triclinic F6HSnTl (P1), neutral fluorine monovacancy (V_F) (site 6 of 6), 36-atom cell, from the pure elements | optPBE-vdW (remark: doubtful: it includes the strain energy of another functional's geometry) | E_f: 3.82 eV
triclinic Ag2CdGa2S8Zn3 (P1), chlorine replacing sulfur (Cl_S) (site 2 of 8), 1 in 16 | HSE06 | substitution energy: 1.33 eV
AlHSiSr, (11-20) film, about 8 Å thick, with Br for the outermost H | mBEEF | CBM depth below vacuum: 3.71 eV
tetragonal Pt4Ru5 (I4/mmm), iron replacing platinum (Fe_Pt), 1 in 12 | PBEsol | density of states N(E) averaged over approximately E_F ± 0.4 eV: 0.947 states/eV per atom | spin polarization near E_F: 0.32 % | total magnetic moment per cell: 1.535 μB | maximum local spin moment: 2.211 μB
Zr3RhN (Cmcm) | PBEsol | B_0: 176 GPa
tetragonal AgInMg2S4 (I-42m), bismuth replacing sulfur (Bi_S), 5% Bi | r²SCAN | lattice parameter along the a axis: 5.837 Å | c lattice constant: 11.33 Å | average bond length at the dopant site (4 nearest neighbors): 2.827 Å | volumetric strain based on volume per atom: 2.130 %
orthorhombic BNbW (100) surface (Cmcm), 4.9 Å film | HSE06 | theoretical electronic band gap: 0.00 eV
monoclinic Pt4S2Se3Te3 (Pm), neutral selenium monovacancy (V_Se) (site 1 of 3), 24-atom cell | rev-vdW-DF2 | density of states N(E) averaged over approximately E_F ± 0.4 eV: 0.320 states/eV per atom
CaNiPN (P4/nmm) | LDA | density of states N(E) averaged over approximately E_F ± 0.2 eV: 0.399 states/eV per atom
rhombohedral FeLaO3 (R-3c) | SCAN | theoretical electronic band gap: 0.00 eV
tetragonal RuSc2Zn2 (101) surface (I4/mmm), 6.3 Å film | PBEsol | work function: 3.31 eV
Cu2In2Sb (C2/m), (100) surface, 4.3 Å film | HSE06 | theoretical electronic band gap: 0.00 eV